Crystal, Symmetry, Case, Method, Result
Pd5Ge, No. 155, -, r²SCAN+SOC, density of states within about 0.2 eV of the Fermi level 0.679 states/eV per atom
1T-palladium diselenide, -, shear strain of +2.25% between the [0001] and [1-100] directions, revTPSS, density of states within about 0.2 eV of the Fermi level 0.395 states/eV per atom; mean Fermi velocity 5.522 10⁵ m/s; energy relative to the unstrained cell 0.742 meV/atom; shear stress 0.527 GPa
VFeF6, No. 148, +2% equibiaxial strain in (0001), optB88-vdW, density of states within about 0.2 eV of the Fermi level 0.581 states/eV per atom; spin polarisation near the Fermi level -100 %; largest spin moment on one atom 3.852 μB
IrPt2Pd, No. 123, -, r²SCAN-L, density of states within about 0.2 eV of the Fermi level 1.779 states/eV per atom; mean Fermi velocity 2.802 10⁵ m/s
TaMn4Ru, F-43m, +2% biaxial strain in the (111) plane, HISS, "density of states within about 0.2 eV of the Fermi level 0.500 states/eV per atom; energy relative to the unstrained cell 15.12 meV/atom; mean in-plane stress, positive in tension 9.656 GPa"
YCoNiB2, I-4m2, -, AM05, density of states within about 0.2 eV of the Fermi level 0.477 states/eV per atom
NbRuSi2, No. 129, -, HSE06, density of states within about 0.2 eV of the Fermi level 0.469 states/eV per atom; shear modulus (Hill average) 98.47 GPa; Young's modulus (Hill average) 247.7 GPa; elastic constant C11 269.1 GPa; elastic constant C12 133.3 GPa; elastic constant C13 105.7 GPa
Hf5Cu, No. 123, -, LDA, density of states within about 0.2 eV of the Fermi level 1.150 states/eV per atom